DFT results

Formula  Space group  System  Method  Remark  Result
α-cristobalite SiO2(101) with OSi(CH3)3 and OH surface densities of 2.4 and 2.4 nm⁻², respectively  -  band of the bend of OH bonded to Si (mixed with the Si-O stretch of OH bonded to Si; motion of the slab's own bonds; one mode per cell) at the reacting site before the step O-H* + SiMe3(NMe2) → O-SiMe3* + HNMe2, 1.6 nm² cell  GGA-PBEsol  not checked against measurements; one of several forms of this termination; less sure, as it couples to atoms that were held  surface-normal component of the infrared intensity per cell 85 km/mol
La- and Cl-doped o-Hf0.5Zr0.5O2 (Pca2₁), La on 6.25% of cation sites and Cl on 3.12% of anion sites  -  stress-free, one quasi-random Hf15Zr15La2O62Cl2 cell, uniform polarization reversal through the tetragonal structure  HSE06 on r²SCAN+rVV10 geometries  the tetragonal structure is distorted  calculated band gap E_g (at the transition state) 5.4 eV
the reaction Rh(acac)(cod)* → Rh(acac)* + cod* on Rh(100)  -  acac: acetylacetonate, cod: 1,5-cyclooctadiene  RPBE//rev-vdW-DF2  this method puts whole depositions too far uphill  reaction energy E_rxn, non-interacting separate adsorbates 0.25 eV
α-aluminum(III) oxide  -  Se substituting for O, charge +1, spin 1/2, about C2 symmetry, nucleus: O with 4 Al at 1.89 to 2.05 Å, 2.72 Å from the atom with the most spin, mean of 2 alike  PBEsol on HSE06 geometries  this charge is never the stable one  ¹⁷O isotropic hyperfine coupling constant -26.6 MHz; anisotropic ¹⁷O hyperfine coupling constant b (A∥ = a + 2b) -13.5 MHz; quadrupolar coupling constant χ of oxygen-17 1.92 MHz; N↑ − N↓ in the atom's Voronoi cell 0.088 electrons
a single Ta adatom on Ru(0001) under 3% of biaxial tension  -  -  GGA-PBEsol  the same calculation in r2SCAN+rVV10 missed its lab check on metal adatoms  E_ad, free-atom reference (negative for exothermic adsorption) -8.837 eV
N2O adsorbed on Mo(110) with a precoverage of 4.5 N(CH3)2 nm⁻²  -  1.12 nm² cell  r²SCAN+rVV10//rev-vdW-DF2  the same calculation in rev-vdW-DF2 missed its lab check on clean surfaces; an adsorbed state may be short-lived; it may split as it lands  surface binding energy of the adsorbate, E_b (negative if bound) -2.58 eV
monoclinic hafnium(IV) oxide  P21/c, No. 14  Li–La complex (Li_i–La_Hf), charge +2, spin 1, about C1 symmetry, nucleus: Hf with 7 O at 2.01 to 2.38 Å and 1 Li at 2.78 Å, 3.96 Å from the atom with the most spin  HSE  the isotropic part lacks core polarization  isotropic component of the ¹⁷⁷Hf hyperfine tensor -13.1 MHz; ¹⁷⁷Hf anisotropic hyperfine parameter b (A∥ = a + 2b) 0.52 MHz
hexagonal gallium mononitride  -  Mn–F complex (Mn_Ga–F_N), net spin 4 μB at charge 0 and 5 μB at charge -1  HSE  one charge is never the lowest (negative U); may be a broken-symmetry spin state; it has rearranged away from the named sites; such barriers missed their lab check, and real ones can be far lower  electron capture barrier E_b (classical, CCD, initial charge state q = 0) 0.17 eV